First-principles data

[PBEsol] α-Pd₃Nb, W-for-Nb substitution, 1 in 9: lattice constant a = 3.873 Å, lattice constant c = 7.958 Å, mean distance from the doped site to its 12 nearest neighbours = 2.745 Å, change in volume per atom = -0.341 %
[r2SCAN] In₂SrP₂ (space group R3̄m), As-for-P substitution, 1 in 14: lattice constant a = 4.136 Å, lattice constant c = 26.91 Å, mean distance from the doped site to its 3 nearest neighbours = 2.703 Å, change in volume per atom = 0.554 %
[r2SCAN] Al₄Zn₄Ag₃ (space group P1̄): lattice constant a = 4.970 Å, lattice constant b = 6.243 Å, lattice constant c = 6.362 Å
[r2SCAN] MgBa₂TeO₆ (space group Fm3̄m), Sc-for-Ba substitution, 1 in 8: lattice constant a = 8.150 Å, mean distance from the doped site to its 12 nearest neighbours = 2.740 Å, change in volume per atom = 0.444 %
[r2SCAN] VPd3 (space group Pm-3m), Mn substituting for V, 1 in 8: lattice constant a = 3.884 Å, mean distance from the doped site to its 12 nearest neighbours = 2.774 Å, change in volume per atom = 0.281 %
[r2SCAN] MoHf₃C₄ (space group P1̄), Si-for-C substitution (next to 5 Hf and 1 Mo), 1 in 16: lattice constant a = 3.259 Å, lattice constant b = 5.639 Å, lattice constant c = 5.642 Å, mean distance from the doped site to its 6 nearest neighbours = 2.458 Å, change in volume per atom = 3.155 %
[r2SCAN] CrB-type NbB (space group Cmcm), O-for-B substitution, 1 in 14: lattice constant a = 3.263 Å, lattice constant b = 8.914 Å, lattice constant c = 3.166 Å, mean distance from the doped site to its 2 nearest neighbours = 2.082 Å, change in volume per atom = 0.819 %
[r2SCAN] Rh₇Mg₄As₆ (space group Im3̄m), Cu-for-Mg substitution, 1 in 8: lattice constant a = 8.063 Å, mean distance from the doped site to its 12 nearest neighbours = 2.843 Å, change in volume per atom = -0.819 %
[r2SCAN] PtRh₂ (space group Pnma): lattice constant a = 5.438 Å, lattice constant b = 3.853 Å, lattice constant c = 8.155 Å
[r2SCAN] Hf3CoSi3 (space group C2/m), Sb substituting for Si (next to 3 Co, 5 Hf and 1 Si), 5.56% Sb: lattice constant a = 9.780 Å, lattice constant b = 3.841 Å, lattice constant c = 12.75 Å, mean distance from the doped site to its 9 nearest neighbours = 2.720 Å, change in volume per atom = 1.601 %
[r2SCAN] AlTi₃C (space group Cmcm): lattice constant a = 3.110 Å, lattice constant b = 10.82 Å, lattice constant c = 8.526 Å
[r2SCAN] BiAl₂Pd₉ (space group P4/mmm): lattice constant a = 3.965 Å, lattice constant c = 11.75 Å